First-principles data

According to MACE-MPA-0 (machine-learned potential), ScSeS [P21] has an enthalpy of formation of -1.45 eV/atom. At the BEEF-vdW level, K₅LiSbAs [#160] shows an enthalpy of formation of -0.41 eV/atom. At the SevenNet-l3i5 (machine-learned potential) level, Zr₂RhNi₆ [#12] shows an enthalpy of formation of -0.42 eV/atom. At the optB88-vdW level, ZrNb₅Au₂ [#115] (remark: doubtful: it includes the strain energy of another functional's geometry) shows an enthalpy of formation of -0.12 eV/atom. According to GGA-PBEsol, In₃GaSbAs₃ [#6] has an enthalpy of formation of -0.09 eV/atom. According to PET-OMAD-S (machine-learned potential), Ti₃Ru [#123] has an enthalpy of formation of -0.36 eV/atom. At the r²SCAN+SOC level, NaZr₂AsTe₂ [#166] (remark: doubtful: it includes the strain energy of another functional's geometry) shows an enthalpy of formation of -1.24 eV/atom. According to HSE06 hybrid DFT, TaNb₄Mn₅ [#123] (remark: doubtful: it includes the strain energy of another functional's geometry) has an enthalpy of formation of 0.49 eV/atom. According to MACE-MPA-0 (machine-learned potential), La₃CoGa₃Ge₂ [#189] has an enthalpy of formation of -0.66 eV/atom. According to SG4, Pd₈Al₂Sb [#12] (remark: doubtful: it includes the strain energy of another functional's geometry) has an enthalpy of formation of -0.60 eV/atom. According to MS0, MgYAu₂ [#123] has an enthalpy of formation of -0.85 eV/atom. At the r²SCAN+rVV10 level, CoIrAl2O8 [Immm] shows an enthalpy of formation of -1.91 eV/atom. According to MACE-MPA-0 (machine-learned potential), ScCu₄P₂ [#166] has an enthalpy of formation of -0.42 eV/atom. According to rSCAN, FrRb4H5 [Immm] (remark: doubtful: it includes the strain energy of another functional's geometry) has an enthalpy of formation of -0.20 eV/atom. At the HSE06 hybrid DFT level, Hf₄AuGaN₂ [#187] (remark: doubtful: it includes the strain energy of another functional's geometry) shows an enthalpy of formation of -1.15 eV/atom. At the r²SCAN+rVV10 level, MoCu3RuNi3 [Pmm2] shows an enthalpy of formation of 0.23 eV/atom. At the r²SCAN+D3(BJ) level, MoVS₄ [#12] shows an enthalpy of formation of -1.04 eV/atom. According to HSE06+D3(BJ), a sheet of Fe2NiTe2 [Ibam] (1 layer) (remark: doubtful: it includes the strain energy of another functional's geometry) has an enthalpy of formation of -0.07 eV/atom. According to DFT-LDA, a 2D form of GaSBr [#31] (1-layer slab) has an enthalpy of formation of -0.96 eV/atom. According to r²SCAN+rVV10, CrRh₅ [#65] (remark: doubtful: it includes the strain energy of another functional's geometry) has an enthalpy of formation of -0.10 eV/atom. According to WC, LaYS3 [P21/m] (remark: doubtful: it includes the strain energy of another functional's geometry) has an enthalpy of formation of -2.19 eV/atom. According to r2SCAN meta-GGA, Zr₄GaSi [#124] has an enthalpy of formation of -0.69 eV/atom. According to SevenNet-l3i5 (machine-learned potential), Ga₂Al₆N₆AsP [#8] has an enthalpy of formation of -0.77 eV/atom. At the r2SCAN meta-GGA level, Ti₃AgAl₄ [#10] shows an enthalpy of formation of -0.33 eV/atom.